Computed values

At the r²SCAN level, MnFeCo2 (P4/mmm) shows a width of the hyperbolic range of photon energy of 0.00 eV, a chroma C* of 1, a lightness L* of 78, a redness a* of 1, a yellowness b* of -1 and a least plasma energy over polarisations of 4.41 eV. According to r²SCAN, AlCoFe4 (P4/mmm) has a width of the hyperbolic range of photon energy of 0.00 eV, a chroma C* of 2, a lightness L* of 78, a redness a* of 0.00, a yellowness b* of 2 and a least plasma energy over polarisations of 5.29 eV. According to r2SCAN+D4, Sc4SbTe3 (P6_3/mmc) has a width of the hyperbolic range of photon energy of 0.00 eV, a chroma C* of 11, a lightness L* of 59, a redness a* of 10, a yellowness b* of -4 and a least plasma energy over polarisations of 1.92 eV. According to r²SCAN, KTa2Te4 (C2/m) has a width of the hyperbolic range of photon energy of 0.00 eV, a chroma C* of 2, a lightness L* of 63, a redness a* of 0.00, a yellowness b* of -2 and a least plasma energy over polarisations of 0.92 eV. According to r²SCAN, Ni4Ge3Si (P2_1/m) has a width of the hyperbolic range of photon energy of 0.00 eV, a chroma C* of 6, a lightness L* of 79, a redness a* of -1, a yellowness b* of 6 and a least plasma energy over polarisations of 4.53 eV. At the r2SCAN+rVV10 level, Ni3Si (Pm-3m) shows a width of the hyperbolic range of photon energy of 0.00 eV, a chroma C* of 5, a lightness L* of 86, a redness a* of -2, a yellowness b* of 5 and a least plasma energy over polarisations of 2.00 eV. According to r²SCAN, BaMg6Zn2 (P4/mmm) has a width of the hyperbolic range of photon energy of 0.00 eV, a chroma C* of 6, a lightness L* of 90, a redness a* of -1, a yellowness b* of -6 and a least plasma energy over polarisations of 4.99 eV. According to r²SCAN, Cu5Ni3 (Cmmm) has a width of the hyperbolic range of photon energy of 0.00 eV, a chroma C* of 1, a lightness L* of 82.3, a redness a* of 0.00, a yellowness b* of 1 and a least plasma energy over polarisations of 4.77 eV. At the r²SCAN level, Mn2CuTe4 (Fd-3m) shows a width of the hyperbolic range of photon energy of 0.00 eV, a chroma C* of 9, a lightness L* of 65, a redness a* of 9, a yellowness b* of -2 and a least plasma energy over polarisations of 3.16 eV. According to r²SCAN, GaNb2C MAX phase has a width of the hyperbolic range of photon energy of 0.00 eV, a chroma C* of 1, a lightness L* of 74.7, a redness a* of -1, a yellowness b* of -1 and a least plasma energy over polarisations of 2.99 eV. According to r²SCAN, Ir4Mg7La3 (C2/m) has a width of the hyperbolic range of photon energy of 0.00 eV, a chroma C* of 1, a lightness L* of 79, a redness a* of 1, a yellowness b* of 1 and a least plasma energy over polarisations of 2.53 eV. At the r²SCAN level, beta-MoB (Cmcm) shows a width of the hyperbolic range of photon energy of 0.00 eV, a chroma C* of 4, a lightness L* of 80, a redness a* of 2, a yellowness b* of 4 and a least plasma energy over polarisations of 6.11 eV. According to r²SCAN, TmIr3B2 (P6/mmm) has a width of the hyperbolic range of photon energy of 0.00 eV, a chroma C* of 9, a lightness L* of 80, a redness a* of -3, a yellowness b* of 9 and a least plasma energy over polarisations of 3.30 eV. According to r²SCAN, Pt2Si (I4/mmm) has a width of the hyperbolic range of photon energy of 0.00 eV, a chroma C* of 4, a lightness L* of 82.4, a redness a* of 1, a yellowness b* of 3 and a least plasma energy over polarisations of 6.19 eV. At the r2SCAN+rVV10 level, CuAsTe (Pnma) shows a width of the hyperbolic range of photon energy of 0.00 eV, a chroma C* of 1, a lightness L* of 69, a redness a* of 1, a yellowness b* of 0.2 and a least plasma energy over polarisations of 1.76 eV. At the r2SCAN+rVV10 level, Bi5MnNd3 (P6_3/mcm) shows a width of the hyperbolic range of photon energy of 0.00 eV, a chroma C* of 2, a lightness L* of 78.2, a redness a* of -1, a yellowness b* of 2 and a least plasma energy over polarisations of 2.23 eV. According to r2SCAN+rVV10, Mo3Al2GeSi3 (C2) has a width of the hyperbolic range of photon energy of 0.00 eV, a chroma C* of 1, a lightness L* of 74, a redness a* of 1, a yellowness b* of 0.0 and a least plasma energy over polarisations of 2.16 eV. At the r²SCAN level, Pt4Si (P4/nmm) shows a width of the hyperbolic range of photon energy of 0.00 eV, a chroma C* of 5, a lightness L* of 80, a redness a* of 2, a yellowness b* of 5 and a least plasma energy over polarisations of 4.38 eV. According to r²SCAN, Ta (Im-3m) has a width of the hyperbolic range of photon energy of 0.00 eV, a chroma C* of 15, a lightness L* of 67.8, a redness a* of 15, a yellowness b* of -3 and a least plasma energy over polarisations of 8.85 eV. According to r2SCAN+rVV10, Mn5C2 (C2/c) has a width of the hyperbolic range of photon energy of 0.00 eV, a chroma C* of 4, a lightness L* of 77, a redness a* of 0.00, a yellowness b* of 4 and a least plasma energy over polarisations of 1.69 eV. According to r²SCAN, Tl2Mn2O7 (Fd-3m) has a width of the hyperbolic range of photon energy of 0.00 eV, a chroma C* of 8, a lightness L* of 65, a redness a* of 0.00, a yellowness b* of -7.5 and a share of sunlight that a flat surface absorbs of 69 %. According to r²SCAN, TaVC (P3m1) has a width of the hyperbolic range of photon energy of 0.00 eV, a chroma C* of 1, a lightness L* of 77, a redness a* of -1, a yellowness b* of 1 and a least plasma energy over polarisations of 2.85 eV. According to r2SCAN+rVV10, Tb4TeS3 (P6_3/mmc) has a width of the hyperbolic range of photon energy of 0.00 eV, a chroma C* of 31, a lightness L* of 84, a redness a* of -3, a yellowness b* of 31.2 and a least plasma energy over polarisations of 1.79 eV. At the r²SCAN level, rock-salt LaTe (Fm-3m) shows a width of the hyperbolic range of photon energy of 0.00 eV, a chroma C* of 28, a lightness L* of 54, a redness a* of 15, a yellowness b* of 24 and a least plasma energy over polarisations of 4.96 eV.